Simulation summary

DD-RSH-CAM gives K replacing Ge (K_{Ge}) in zincblende Ge0.5Si0.5 [F-43m] a minimum K–Si interatomic distance in charge state 0 of 2.79 Å and a displacement of K from the lattice site in charge state 0 of 1.37 Å.
r²SCAN+rVV10 predicts that a surface Zr atom (bonded to 5 O, and to C of the adsorbate; 0.9 Å below the adsorbate-free surface's top heavy atom) beside the adsorbed product of the step ZnEt* → Zn* + Et* (earlier: ZnEt2 dissociates at its bond to Et) on bare monoclinic ZrO2(-111) (coverage 0.75 per nm²) (remark: the product may have lower forms) has a distance from Zr to its nearest bonded O neighbour of 1.97 Å, a longest Zr-O bond distance of 2.21 Å and a surface–adsorbate Zr–C bond length of 2.88 Å.
r2SCAN predicts that the Mg-Ti pair (Mg_{Hf}–Ti_{Hf}) in baddeleyite-type HfO2 (charge state 0) (remark: such values missed their lab check) has an initial-state O 1s core-level binding-energy shift relative to the perfect crystal (single atom 3.0 Å from the defect center, lower value of the 2 inequivalent sites at that distance) of -0.42 eV, an initial-state O 1s core-level binding energy shift relative to the pristine crystal for an atom 3.0 Å from the defect center (higher value of 2 inequivalent site types at that distance) of 0.06 eV, a defect-induced change in the 1s binding energy of one oxygen atom 3.1 Å from the center of the defect (initial-state model, relative to the perfect crystal) of 2.34 eV, a defect-induced change in the 1s binding energy of one oxygen atom 3.2 Å from the center of the defect (initial-state model, relative to the perfect crystal) of -0.50 eV, a defect-induced change in the 1s binding energy of one oxygen atom 3.7 Å from the center of the defect (initial-state model, relative to the perfect crystal) of 0.34 eV and a defect-induced change in the 1s binding energy of one oxygen atom 3.9 Å from the center of the defect (initial-state model, relative to the perfect crystal) of -0.33 eV.
r²SCAN+rVV10 gives wurtzite GaN with Sr on 8.33% of the cation sites and Ge on 8.33% of the cation sites (stress-free, one quasi-random Ga40Sr4Ge4N48 cell, uniform polarization reversal through the layered hexagonal structure) a transition-state volume per cation of 23.30 Å^3, a lattice parameter ratio c/a of the transition-state structure of 1.377 and a calculated bandgap (at the transition state) of 1.3 eV.